Simulation summary

Within r2SCAN+rVV10, an F atom (bonded to S; one of 5 alike) of intact adsorbed SF6 on hydroxylated m-ZrO₂(1̄11) slab with 4.5 bridge-bonded OH per nm² of surface (surface coverage 0.75 nm⁻²) is found to have a bond length F-S of 1.57 Å and a height above the adsorbate-free surface's top heavy atom of 3.2 Å.